Compound; Case; Functional; Remark; Et − Ev (+6/+5), a-InGaZnO4 [eV]
an O vacancy with added S near the interface of amorphous SiO2 on amorphous InGaZnO4; 0.8 Å into the amorphous InGaZnO4 from interface 1; HSE06; "one site in one model; one charge is only metastable; the passivant doesn't stay bonded at the defect; includes a wider rearrangement of the stack; an unsure charge correction; its depth differs with its charge; this method missed its lab check"; 4.39